crystal  symmetry  theory  result
SnRhFe2  F-43m, No. 216  r2SCAN meta-GGA  magnitude of the Rh spin magnetic moment with spin-orbit coupling 0.40 μB; total spin moment (SOC included) 5.68 μB per formula unit
PaSrNa2S4  I-4m2, No. 119  r2SCAN+rVV10  avg. Bader charge (Na) 0.86 e; avg. Bader charge (Sr) 1.50 e; avg. Bader charge (Pa) 2.24 e; avg. Bader charge (S) -1.37 e
V2Cu3PbO8Cl2  Ibam, No. 72  r2SCAN+U  Pb 6s electron count per atom (filled states) 1.9; VBM-referenced center of mass of the occupied Pb 6s partial DOS -5.42 eV; Pb 6p electron count per atom (filled states) 0.9; VBM-referenced center of mass of the occupied Pb 6p partial DOS -2.79 eV; Cu 3d electron count per atom (filled states) 9.1; VBM-referenced center of mass of the occupied Cu 3d partial DOS -3.59 eV
AuRh5Mg2B2  P4/mbm, No. 127  r2SCAN meta-GGA  DOS at E_F 0.40 per eV per atom
Li2VO9S2  I4cm, No. 108  r2SCAN+U shifted to the HSE06 gap  ordinary-ray index of refraction at a wavelength of 589 nm 1.62; refractive index at 589 nm for light polarized along c 1.73
MgIr2Si2  I4/mmm  r2SCAN meta-GGA  unscreened Drude plasma frequency ħω_p 4.75 eV; lowest of the three principal unscreened plasma energies 4.43 eV; lowest bulk plasmon energy 18.70 eV; solar absorptance of an opaque sample 48 %; luminous transmittance T_lum for a 10 nm thin film 24 %; hyperbolic bandwidth 0.00 eV
Sc3ZnO  C2/m  r2SCAN meta-GGA  C46 -9.4 GPa
PdCa2SrBa  P4/mmm, No. 123  r2SCAN meta-GGA  L* (CIELAB colour) 77; a* coordinate in CIELAB color space -1; CIELAB b* 2; C* value in CIELAB color space 2
AlNiMg14O16  P4/mmm, No. 123  r2SCAN+U  shortest Al–O bond length 1.93 Å; shortest Mg–O bond length 1.95 Å; shortest Ni–O bond length 2.08 Å
CsBBr3  Pnnm  r2SCAN+rVV10  closest B–B contact distance 1.70 Å; shortest B–Br bond length 2.07 Å; shortest Cs–Br bond length 3.67 Å
VFeCo2  P4/mmm  r2SCAN meta-GGA  absorptive part of the interband relative permittivity at 0.5 eV 23; absorptive part of the interband relative permittivity at 0.75 eV 26; absorptive part of the interband relative permittivity at 1 eV 28; absorptive part of the interband relative permittivity at 1.25 eV 39; absorptive part of the interband relative permittivity at 1.5 eV 42; absorptive part of the interband relative permittivity at 2 eV 43
Ni4Pt  Imma  r2SCAN meta-GGA  Ni 3d electron count per atom (filled states) 8.8; centroid of the occupied Ni 3d PDOS (E_F = 0) -2.18 eV; Pt 5d electron count per atom (filled states) 9.1; centroid of the occupied Pt 5d PDOS (E_F = 0) -3.96 eV